Calculated properties

When the gas-phase reaction Si(CH3)3(OCH3) + cyclo[OSiH2OSiH2OSiH2OSiH2] → Si(CH3)3(OSiH2OSiH2OSiH2OSiH2OCH3) (second reactant: a molecular model of a siloxane ring of four Si; surface modeled: silica) is calculated with transition-state theory with Eckart tunneling on PW6B95-D3(BJ)//ωB97X-D3(BJ) (remark: not checked against measurements), the log10 of the bimolecular rate constant in cm³/(molecule·s) at 100 °C (high-pressure limit) is -31.0, the log10 of the bimolecular rate constant in cm³/(molecule·s) at 200 °C (high-pressure limit) is -28.1, the log10 of the bimolecular rate constant in cm³/(molecule·s) at 300 °C (high-pressure limit) is -26.2 and the log10 of the bimolecular rate constant in cm³/(molecule·s) at 400 °C (high-pressure limit) is -24.8.

We ran transition-state theory with Eckart tunneling on PBE0-D3(BJ)//ωB97X-D3(BJ) on the gas-phase reaction SiCl(CH3)3 + cyclo[OSiH2OSiH2] → Si(CH3)3(OSiH2OSiH2Cl) (second reactant: a molecular model of a siloxane ring of two Si; surface modeled: silica) (remark: not checked against measurements) and found that its log10 of the bimolecular rate constant in cm³/(molecule·s) at 100 °C (high-pressure limit) is -24.2, its log10 of the bimolecular rate constant in cm³/(molecule·s) at 200 °C (high-pressure limit) is -22.2, its log10 of the bimolecular rate constant in cm³/(molecule·s) at 300 °C (high-pressure limit) is -20.9 and its log10 of the bimolecular rate constant in cm³/(molecule·s) at 400 °C (high-pressure limit) is -19.9.

We ran transition-state theory with Eckart tunneling on PBE0-D3(BJ)//ωB97X-D3(BJ) on the gas-phase protolysis MoOCl4 + CH3CH(CH3)OH → MoO(CH3CH(CH3)O)Cl3 + HCl (remark: the same calculation in ωB97M-V missed its lab check on rates) and found that its log10 of the bimolecular rate constant in cm³/(molecule·s) at 100 °C (high-pressure limit) is -14.7, its log10 of the bimolecular rate constant in cm³/(molecule·s) at 200 °C (high-pressure limit) is -14.8, its log10 of the bimolecular rate constant in cm³/(molecule·s) at 300 °C (high-pressure limit) is -14.9 and its log10 of the bimolecular rate constant in cm³/(molecule·s) at 400 °C (high-pressure limit) is -14.9.

When the metathesis reaction BF3 + BCl3 → BClF2 + BCl2F in the gas phase is calculated with transition-state theory with Eckart tunneling on r²SCAN-D4//ωB97X-D3(BJ) (remark: not checked against measurements), the log10 of the bimolecular rate constant in cm³/(molecule·s) at 100 °C (high-pressure limit) is -22.5, the log10 of the bimolecular rate constant in cm³/(molecule·s) at 200 °C (high-pressure limit) is -20.8, the log10 of the bimolecular rate constant in cm³/(molecule·s) at 300 °C (high-pressure limit) is -19.6 and the log10 of the bimolecular rate constant in cm³/(molecule·s) at 400 °C (high-pressure limit) is -18.7.

We ran transition-state theory with Eckart tunneling on r²SCAN-D4//ωB97X-D3(BJ) on the gas-phase abstraction Sc(MeCp)3 + H → Sc(cyclo[C(CH2)CHCHCHCH])(MeCp)2 + H2 (remark: not checked against measurements) and found that its log10 of the bimolecular rate constant in cm³/(molecule·s) at 100 °C (high-pressure limit) is -10.2, its log10 of the bimolecular rate constant in cm³/(molecule·s) at 200 °C (high-pressure limit) is -10.4, its log10 of the bimolecular rate constant in cm³/(molecule·s) at 300 °C (high-pressure limit) is -10.4 and its log10 of the bimolecular rate constant in cm³/(molecule·s) at 400 °C (high-pressure limit) is -10.4.

We ran transition-state theory with Eckart tunneling on PBE0-D3(BJ)//ωB97X-D3(BJ) on the gas-phase protolysis Ni(CH2CHCH2)Cp + HCOOH → Ni(HCOO)Cp + CH3CHCH2 (remark: the same calculation in ωB97M-V missed its lab check on rates; needs a change of spin, so may be far slower) and found that its log10 of the triplet-channel high-pressure limiting rate coefficient in cm³ molecule⁻¹ s⁻¹ at 100 °C is -17.2, its log10 of the triplet-channel high-pressure limiting rate coefficient in cm³ molecule⁻¹ s⁻¹ at 200 °C is -16.5, its log10 of the triplet-channel high-pressure limiting rate coefficient in cm³ molecule⁻¹ s⁻¹ at 300 °C is -16.0 and its log10 of the triplet-channel high-pressure limiting rate coefficient in cm³ molecule⁻¹ s⁻¹ at 400 °C is -15.6.

When the gas-phase silylation NbCl5 + SiHCl3 → Nb(SiCl3)Cl4 + HCl is calculated with transition-state theory with Eckart tunneling on ωB97M-V//ωB97X-D3(BJ) (remark: not checked against measurements), the log10 of the bimolecular rate constant in cm³/(molecule·s) at 100 °C (high-pressure limit) is -34.3, the log10 of the bimolecular rate constant in cm³/(molecule·s) at 200 °C (high-pressure limit) is -30.2, the log10 of the bimolecular rate constant in cm³/(molecule·s) at 300 °C (high-pressure limit) is -27.5 and the log10 of the bimolecular rate constant in cm³/(molecule·s) at 400 °C (high-pressure limit) is -25.6.

We ran transition-state theory with Eckart tunneling on r²SCAN-D4//ωB97X-D3(BJ) on the gas-phase ligand exchange Pt(CH3)3Cp + SiH2Cl2 → Pt(CH3)2CpCl + SiH2ClCH3 (remark: not checked against measurements; part of the path wasn't followed, so the barrier may be higher) and found that its log10 of the bimolecular rate constant in cm³/(molecule·s) at 100 °C (high-pressure limit) is -39.7, its log10 of the bimolecular rate constant in cm³/(molecule·s) at 200 °C (high-pressure limit) is -34.7, its log10 of the bimolecular rate constant in cm³/(molecule·s) at 300 °C (high-pressure limit) is -31.4 and its log10 of the bimolecular rate constant in cm³/(molecule·s) at 400 °C (high-pressure limit) is -29.0.